Computed values

Formula, Case, Theory, Remark, Result
SrTiO3 with an amorphous structure, "reaction Ti-O + HF → Ti-F + H-O of one molecule with one Ti-O bond, at one 1.84 Å bond picked for a low product, with the attacked Ti bonded to 5 O, and the leaving O to 1 Ti and 4 Sr at angles of 89°, 95°, 105° and 159° to the bond", r²SCAN+rVV10, a learned potential made the glass; other bonds change too; the molecule falls apart with no barrier; the attacked bond doesn't fully break, zero-point correction to the reaction energy (from the free gas and the empty glass) 0.10 eV
"Si(100)-(2×1), with one H on each dimer atom", "etch step (*Si)2(*SiH)Si• + FNO(g) → (*Si)2(*SiH)SiF + NO(g) (the dangling bond taking F from FNO), 1.18 nm² cell", r²SCAN+rVV10, other bonds change too, zero-point correction to the reaction energy (from the separated reactants to the separated products) -0.01 eV
clean GaN(10-10), "reaction Si2H6(g) → SiH3* + SiH3* (dissociative adsorption; SiH3 goes to the Ga atom and SiH3 to the N atom) at two bonded surface atoms (bare Ga and bare N), 1.32 nm² cell", r²SCAN+rVV10, -, zero-point correction to the reaction energy (from the separated reactants to the product) 0.07 eV
amorphous Si3N4 with 4.3 F and 4.3 NH per nm², "etch step (*N)2(*NH)SiF + H2O(g) → (*N)(*NH)SiF(OH) + *NH (H2O breaking the Si-N back bond (to *N)), at the Si that starts bonded to F at 1.59, N at 1.69, N at 1.80 and N at 1.84 Å, whose 1.84 Å bond breaks, 1.16 nm² cell", r²SCAN+rVV10, "its edge-sharing tetrahedra may be unusually reactive; one patch of a glass that a learned potential made; one site of one small amorphous model; the surface is metastable, as it has a lower form", zero-point correction to the reaction energy (from the separated reactants to the product) 0.16 eV
"amorphous Si2N2O surface with 1.7 NH2/nm², 3.4 OH/nm² and 3.4 NH/nm²", "etch step (*N)(*O)2Si(NH2) + HF(g) + HF(g) → (*O)2SiF(NH2) + *NH + HF(g) (HF breaking the Si-N back bond, with a second HF as the proton's relay), Si center, neighbors before reaction O (1.63 Å), O (1.64 Å), N (1.71 Å) and N (1.72 Å), scission of the 1.72 Å bond, 1.18 nm² cell", r²SCAN+rVV10, "its edge-sharing tetrahedra may be unusually reactive; one patch of a glass that a learned potential made; one site of one small amorphous model; the surface is metastable, as it has a lower form", zero-point correction to the reaction energy (from the separated reactants to the separated products) 0.15 eV
bare (110) surface of GaAs, "etch step (*As)2(*AsCl)GaCl → the surface without it + GaCl(g) (GaCl leaving; once the site has reacted with 1 Cl2), periodic slab with a lateral area of 1.35 nm²", r²SCAN+rVV10, -, zero-point correction to the reaction energy (to the separated products) -0.06 eV
bare (110) surface of GaP, "etch step *PH2 + *PH → *P + PH3(g) (PH3 forming from PH2 and a neighbouring PH; once the site has reacted with 3 HF), periodic slab with a lateral area of 1.25 nm²", r²SCAN+rVV10, the initial surface may have a lower form; the product's form varies between like surfaces, zero-point correction to the reaction energy (to the separated products) -0.08 eV
bixbyite Y2O3(111) with a bridging hydroxyl coverage of 3.1 OH/nm², "reaction OH* + CF3COOH → O2CCF3* + H2O (surface group's replacement), 1.94 nm² slab cell", r²SCAN+rVV10, -, zero-point correction to the reaction energy (from the separated reactants to the separated products) -0.08 eV
"hydroxylated hexagonal La2O3(0001), with 10.0 OH per nm²", "reaction O-H* + O-AlCl2* → (O)2AlCl* + HCl (later ligand exchange; following O-H* + AlCl3 → O-AlCl2* + HCl; the grafted Al is bonded to one O and one OH of the surface), 1.20 nm² cell", r²SCAN+rVV10, the initial surface has a lower form, zero-point correction to the reaction energy (to the separated products) -0.14 eV
H/4H-SiC(000-1) at a coverage of one H on every surface C site, "etch step (*Si)CH3 + *Si-H → *Si-*Si + CH4(g) (CH4 leaving, with a neighbour's H; once the site has reacted with 2 H2), periodic slab with a lateral area of 0.98 nm²", r²SCAN+rVV10, may include the relief of strain in an etched pit; on the hexagonally stacked one of this polytype's two terraces; other bonds change too, zero-point correction to the reaction energy (to the separated products) -0.08 eV
"In2O3 (bixbyite), (111) surface, no adsorbates", "ligand transfer O* + NbF5 → O-NbF4* + F*, which hands F to a top In atom (originally bonded to 5 O), lateral cell area of 1.78 nm²", r²SCAN+rVV10, a halogen has also taken the site of a surface O; includes a rearrangement of the surface, zero-point correction to the reaction energy (from the separated reactants to the product) 0.02 eV
fluorinated m-ZrO2(-111) with 18.0 F/nm², "ligand transfer F* + SOCl2 → Cl* + SOFCl, which hands Cl to a top Zr atom (originally bonded to 5 F and 3 O), lateral cell area of 1.33 nm²", r²SCAN+rVV10, "other bonds change too; the ligand ends on another atom; the starting site has a lower form; the surface is metastable, as it has a lower form", zero-point correction to the reaction energy (from the separated reactants to the separated products) 0.01 eV
"rutile SnO2(110), hydroxylated with 4.7 terminal OH/nm² and 4.7 bridging OH/nm²", "reaction O-H* + SnMe(NMe2)3 → O-Sn(NMe2)3* + CH4 (first ligand exchange), 1.29 nm² slab cell", r²SCAN+rVV10, other bonds change too; sensitive to the slab's thickness, zero-point correction to the reaction energy (from the separated reactants to the separated products) -0.03 eV
"AlN(10-10) passivated with NH2 on Al and H on N, one on each top-layer atom", "reaction N-H* + N-Ta(NH2)4* → (N)2Ta(NH2)3* + NH3 (condensation; following N-H* + TaCl5 → N-TaCl4* + HCl and then N-TaCl4* + NH3 → N-TaCl3(NH2)* + HCl and then N-TaCl3(NH2)* + NH3 → N-TaCl2(NH2)2* + HCl and then N-TaCl2(NH2)2* + NH3 → N-TaCl(NH2)3* + HCl and then N-TaCl(NH2)3* + NH3 → N-Ta(NH2)4* + HCl; the grafted Ta is bonded to one N of the surface), 0.93 nm² slab cell", r²SCAN+rVV10, "a surface group had already gained or lost an atom, unlike in the equation; the initial surface has a lower form; the starting fragment isn't quite the equation's", zero-point correction to the reaction energy (to the separated products) -0.04 eV
"Ge(100)-(2×1), with one H on each dimer atom", "etch step (*Ge)2(*GeH)GeH + F2(g) → (*Ge)2(*GeH)GeF + HF(g) (F2 replacing H), 1.28 nm² cell", r²SCAN+rVV10, -, zero-point correction to the reaction energy (from the separated reactants to the separated products) 0.05 eV
Y2Si2O7 with an amorphous structure, "reaction Si-O + HF → Si-F + H-O of one molecule with one Si-O bond, at one 1.65 Å bond selected for low product energy, attacked Si coordinated by 4 O, leaving O by 1 Si and 2 Y, its other bonds at 92° and 122° to the breaking bond", r²SCAN+rVV10, a learned potential made the glass; other bonds change too; the molecule falls apart with no barrier, zero-point correction to the reaction energy (from the free gas and the empty glass) 0.11 eV
bare (110) surface of InAs, "etch step *AsH + HF(g) → F (on 1 In) + *AsH-H (HF splitting its H-F bond; once the site has reacted with 1 HF), periodic slab with a lateral area of 1.57 nm²", r²SCAN+rVV10, the product is barely a minimum, zero-point correction to the reaction energy (from the separated reactants to the product) 0.00 eV
hydrogen-covered germanium (110) surface, "reaction Cl(g) + H* → HCl(g) (abstraction by a radical) at a surface Ge atom, 1.36 nm² slab cell", r²SCAN+rVV10, -, zero-point correction to the reaction energy (from the separated reactants to the separated products) -0.02 eV
bare InP(110), "etch step *InCl + HCl(g) → *InCl-Cl + H (on 1 P), where Cl is shared with In (HCl splitting its H-Cl bond; once the site has reacted with 1 HCl), 1.47 nm² cell", r²SCAN+rVV10, the product is barely a minimum, zero-point correction to the reaction energy (from the separated reactants to the product) 0.07 eV
OH-covered wurtzite ZnO(0001) with 5.6 bridging OH groups per nm², "reaction O-H* + O-Zn(OH)* → (O)2Zn* + H2O (condensation; following O-H* + ZnMe2 → O-ZnMe* + CH4 and then O-ZnMe* + H2O → O-Zn(OH)* + CH4; the grafted Zn is bonded to one O and one OH of the surface), 1.08 nm² slab cell", r²SCAN+rVV10, may be largely strain; the polar slab has an unscreened field, zero-point correction to the reaction energy (to the separated products) -0.10 eV
rutile TiO2(110) slab chlorinated to 2.6 terminal Cl and 2.6 bridging Cl per square nanometer, "etch step *TiCl2 + HF(g) → *TiCl2-F + H (on 1 O), where F is shared with Ti (HF splitting its H-F bond), initial bond lengths of one Ti at the site: Ti–O 1.83, 1.84, 1.96, 2.01 Å and Ti–Cl 2.47, 2.50 Å, 1.15 nm² cell", r²SCAN+rVV10, includes the strain of a crowded layer; other bonds change too; sensitive to the slab's thickness; the product isn't quite the equation's, zero-point correction to the reaction energy (from the separated reactants to the product) 0.14 eV
Mo(110) at a terrace loading of 0.9 Cl/nm², "etch step *MoOCl + *Cl → MoOCl2(g) (the Mo is an adatom, and takes Cl from the terrace), lateral cell area of 1.12 nm²", r²SCAN+rVV10, the open-shell product is less sure, zero-point correction to the reaction energy (to the separated products) -0.04 eV
OH-terminated β-Ga2O3(010) with 5.8 terminal OH/nm² plus 5.8 bridging OH/nm², "reaction O-GaMe2* + OH → O-GaMe(OH)* + Me (ligand's substitution by a radical; following O-H* + GaMe3 → O-GaMe2* + CH4; the grafted Ga is bonded to one O and one OH of the surface), 1.37 nm² slab cell", r²SCAN+rVV10, -, zero-point correction to the reaction energy (from the separated reactants to the separated products) -0.03 eV
otherwise H-covered Ge(001)-2×1, "reaction Br* + H* → HBr(g) (recombinative desorption) at the two atoms of one dimer (Ge-Br and Sn-H), 2.56 nm² cell", r²SCAN+rVV10, -, zero-point correction to the reaction energy (to the separated products) -0.04 eV